- quadruple perovskite Fe4Cu3NdO12: r2SCAN+U (remark: 4f levels left out) energy above hull 0.0 meV/atom, density 6.15 g/cm³, net moment without 4f moments 0.00 μB per formula unit
- Np2AcCs3Te6 (space group C2/m, No. 12): r2SCAN+rVV10 other spins edge below the valence band top 0.92 eV, other spins edge above the conduction band bottom 0.26 eV
- CuCo4Hf (space group F-43m, No. 216): r2SCAN site moments (Hf) -0.34 μB, site moments (Co) 1.72 μB, site moments (Cu) -0.04 μB
- RbKCdF4 (space group I4mm): r2SCAN with spin–orbit coupling valence spin splitting 0.00 meV, conduction spin splitting 0.00 meV